rhombohedral Hf5Al2C3 (R-3m, rhombohedral), nickel in an interstitial position by r2SCAN -> binding energy of one added Ni atom 0.90 eV, volume that one added Ni atom takes up 3.3 Å³, change of the cell's net moment with one Ni atom added 0.00 μB
Hf2Zr2O (P4/mmm), interstitial Ni by r2SCAN (remark: sensitive to the k-mesh) -> binding energy of one added Ni atom -1.14 eV
tetragonal YRh4Ge6 (I-42m, tetragonal), nickel in an interstitial position by r2SCAN -> binding energy of one added Ni atom 0.06 eV, volume that one added Ni atom takes up 3.9 Å³, change of the cell's net moment with one Ni atom added 0.00 μB
Gd3Al5O12 (Ia-3d), interstitial Ni by r2SCAN (remark: with the framework broken) -> binding energy of one added Ni atom -4.77 eV
hexagonal TiAs (P63/mmc, hexagonal), nickel in an interstitial position by r2SCAN -> binding energy of one added Ni atom 0.06 eV, volume that one added Ni atom takes up 7.7 Å³, change of the cell's net moment with one Ni atom added 0.00 μB
monoclinic MgHg2Te3 (Cc, monoclinic), nickel in an interstitial position by r2SCAN+rVV10 -> binding energy of one added Ni atom -1.61 eV, volume that one added Ni atom takes up 3.2 Å³, change of the cell's net moment with one Ni atom added 0.00 μB
akimotoite (MgSiO3), nickel in an interstitial position by r2SCAN -> binding energy of one added Ni atom -6.53 eV, volume that one added Ni atom takes up 15.9 Å³, change of the cell's net moment with one Ni atom added 0.00 μB
alpha′-Ga2S3 (Cc, monoclinic), nickel in an interstitial position by r2SCAN -> binding energy of one added Ni atom -0.74 eV, volume that one added Ni atom takes up -5.3 Å³, change of the cell's net moment with one Ni atom added 0.00 μB
orthorhombic SrHfO3 (Pnma, orthorhombic), nickel in an interstitial position by r2SCAN -> binding energy of one added Ni atom -3.84 eV, volume that one added Ni atom takes up 10.3 Å³, change of the cell's net moment with one Ni atom added 0.00 μB
hexagonal Mg3BN3 (P63/mmc, hexagonal), nickel in an interstitial position by r2SCAN -> binding energy of one added Ni atom -2.69 eV, volume that one added Ni atom takes up 10.1 Å³, change of the cell's net moment with one Ni atom added 0.00 μB
Hf5Si4 (P41212), interstitial Ni by r2SCAN -> binding energy of one added Ni atom -1.11 eV, volume that one added Ni atom takes up 13.5 Å³, change of the cell's net moment with one Ni atom added 0.00 μB
trigonal TiNb3Sn2C2 (P3m1, trigonal), nickel in an interstitial position by r2SCAN -> binding energy of one added Ni atom -1.95 eV, volume that one added Ni atom takes up 14.8 Å³, change of the cell's net moment with one Ni atom added 0.00 μB
luzonite-type In3GaAs4 (P-43m), interstitial Ni by r2SCAN+rVV10 -> binding energy of one added Ni atom -1.48 eV, volume that one added Ni atom takes up 8.5 Å³, change of the cell's net moment with one Ni atom added 0.00 μB
orthorhombic YRuO3 (Pnma, orthorhombic), nickel in an interstitial position by r2SCAN -> binding energy of one added Ni atom -3.42 eV, volume that one added Ni atom takes up 8.9 Å³, change of the cell's net moment with one Ni atom added 2 μB
hexagonal NdNi6Ge4 (P-6m2, hexagonal), interstitial nickel by r2SCAN (remark: 4f moments left out) -> binding energy of one added Ni atom -2.03 eV, volume that one added Ni atom takes up 13.8 Å³, change of the cell's net moment with one Ni atom added 0.00 μB
orthorhombic Fe6GaB2 (Immm, orthorhombic), nickel in an interstitial position by r2SCAN (remark: with the framework broken) -> binding energy of one added Ni atom -1.51 eV